DFT results

According to WC, orthorhombic InAl2Ag3Zr6 (space group Cmmm, No. 65) (remark: doubtful: it includes the strain energy of another functional's geometry) has a ΔH_mix relative to Zr2AgAl (P4/mmm) and Zr2AgIn (P4/mmm) of 8.21 meV atom⁻¹.